DFT results

With DFT (r2SCAN), we obtain for CuInSe$_4$Zn$_2$ (#121) (remark: signs depend on the cell's orientation) a piezoelectric strain coefficient (d14) of 0.9 pC/N and a piezoelectric strain coefficient (d36) of 2.4 pC/N.

With r2SCAN+U and HSE06, we obtain for iron oxyfluoride (#31) (remark: signs depend on the cell's orientation) a piezoelectric strain coefficient (d15) of -9.4 pC/N, a piezoelectric strain coefficient (d24) of 5.5 pC/N, a piezoelectric strain coefficient (d31) of -5.6 pC/N, a piezoelectric strain coefficient (d32) of 2.9 pC/N and a piezoelectric strain coefficient (d33) of 5.4 pC/N.

With r2SCAN+rVV10 and r2SCAN, we obtain for BiS2 (P21) (remark: signs depend on the cell's orientation) a piezoelectric strain coefficient (d14) of -0.2 pC/N, a piezoelectric strain coefficient (d16) of 1.1 pC/N, a piezoelectric strain coefficient (d21) of -2.4 pC/N, a piezoelectric strain coefficient (d22) of -5.7 pC/N, a piezoelectric strain coefficient (d23) of 3.1 pC/N and a piezoelectric strain coefficient (d25) of 0.1 pC/N.

With DFT (r2SCAN), we obtain for In3AlN4 (Cm) (remark: signs depend on the cell's orientation) a piezoelectric strain coefficient (d11) of 2.2 pC/N, a piezoelectric strain coefficient (d12) of -3.7 pC/N, a piezoelectric strain coefficient (d13) of 1.1 pC/N, a piezoelectric strain coefficient (d15) of 8.0 pC/N, a piezoelectric strain coefficient (d24) of 0.3 pC/N and a piezoelectric strain coefficient (d26) of -8.0 pC/N.

Calculations on Mg4MnSe5 (Cm) with r2SCAN+rVV10 and HSE06 (remark: signs depend on the cell's orientation) yield a piezoelectric strain coefficient (d31) of 1.9 pC/N, a piezoelectric strain coefficient (d32) of -3.9 pC/N, a piezoelectric strain coefficient (d33) of 2.1 pC/N and a piezoelectric strain coefficient (d35) of -5.9 pC/N.

With r2SCAN+U and HSE06, we obtain for SrNi2V2O8 (I41cd) (remark: signs depend on the cell's orientation) a piezoelectric strain coefficient (d15) of -4.4 pC/N, a piezoelectric strain coefficient (d31) of 0.4 pC/N and a piezoelectric strain coefficient (d33) of -5.4 pC/N.

With DFT (r2SCAN), we obtain for bismuth tetroxide (#26) (remark: signs depend on the cell's orientation) a piezoelectric strain coefficient (d15) of -4.8 pC/N, a piezoelectric strain coefficient (d24) of 22.1 pC/N, a piezoelectric strain coefficient (d31) of -1.4 pC/N, a piezoelectric strain coefficient (d32) of 8.9 pC/N and a piezoelectric strain coefficient (d33) of -9.8 pC/N.

With r2SCAN+rVV10 and r2SCAN, we obtain for germanium ditelluride (#122) (remark: signs depend on the cell's orientation) a piezoelectric strain coefficient (d14) of -4.1 pC/N and a piezoelectric strain coefficient (d36) of 11.2 pC/N.

Calculations on CdGe$_2$MgP$_4$ (#82) with DFT (r2SCAN) (remark: signs depend on the cell's orientation) yield a piezoelectric strain coefficient (d14) of 2.1 pC/N, a piezoelectric strain coefficient (d15) of 0.7 pC/N, a piezoelectric strain coefficient (d31) of 1.0 pC/N and a piezoelectric strain coefficient (d36) of 1.4 pC/N.

Calculations on MgMoO$_6$Sc$_2$ (#1) with r2SCAN+U and HSE06 (remark: signs depend on the cell's orientation) yield a piezoelectric strain coefficient (d31) of -0.8 pC/N, a piezoelectric strain coefficient (d32) of 1.0 pC/N, a piezoelectric strain coefficient (d33) of -2.5 pC/N, a piezoelectric strain coefficient (d34) of 1.6 pC/N, a piezoelectric strain coefficient (d35) of 2.3 pC/N and a piezoelectric strain coefficient (d36) of -0.8 pC/N.

With DFT (r2SCAN), we obtain for AsLi$_2$NaO$_4$ (#31) (remark: signs depend on the cell's orientation) a piezoelectric strain coefficient (d15) of 4.4 pC/N, a piezoelectric strain coefficient (d24) of 14.7 pC/N, a piezoelectric strain coefficient (d31) of 7.2 pC/N, a piezoelectric strain coefficient (d32) of -0.5 pC/N and a piezoelectric strain coefficient (d33) of -9.8 pC/N.

With DFT (r2SCAN), we obtain for hafnium titanate (#1) (remark: signs depend on the cell's orientation) a piezoelectric strain coefficient (d31) of -1.2 pC/N, a piezoelectric strain coefficient (d32) of 1.5 pC/N, a piezoelectric strain coefficient (d33) of 0.3 pC/N, a piezoelectric strain coefficient (d34) of 14.7 pC/N, a piezoelectric strain coefficient (d35) of 1.5 pC/N and a piezoelectric strain coefficient (d36) of 2.6 pC/N.

With DFT (r2SCAN), we obtain for Al$_3$GaN$_4$ (#6) (remark: signs depend on the cell's orientation) a piezoelectric strain coefficient (d31) of 0.0 pC/N, a piezoelectric strain coefficient (d32) of -0.1 pC/N, a piezoelectric strain coefficient (d33) of 0.1 pC/N and a piezoelectric strain coefficient (d35) of -2.8 pC/N.

Calculations on O$_6$TiV$_2$ (#8) with r2SCAN+U and HSE06 (remark: signs depend on the cell's orientation) yield a piezoelectric strain coefficient (d31) of -0.4 pC/N, a piezoelectric strain coefficient (d32) of -0.4 pC/N, a piezoelectric strain coefficient (d33) of -7.3 pC/N and a piezoelectric strain coefficient (d35) of -9.4 pC/N.

Calculations on MgTe$_2$Zn (#156) with r2SCAN+rVV10 and r2SCAN (remark: signs depend on the cell's orientation) yield a piezoelectric strain coefficient (d15) of -5.6 pC/N, a piezoelectric strain coefficient (d22) of 4.3 pC/N, a piezoelectric strain coefficient (d31) of -1.1 pC/N and a piezoelectric strain coefficient (d33) of 1.4 pC/N.

With DFT (r2SCAN), we obtain for Al$_2$S$_3$SeZn (#1) (remark: signs depend on the cell's orientation) a piezoelectric strain coefficient (d21) of 0.1 pC/N, a piezoelectric strain coefficient (d22) of -0.1 pC/N, a piezoelectric strain coefficient (d23) of 0.1 pC/N, a piezoelectric strain coefficient (d24) of -0.3 pC/N, a piezoelectric strain coefficient (d25) of -3.1 pC/N and a piezoelectric strain coefficient (d26) of 0.1 pC/N.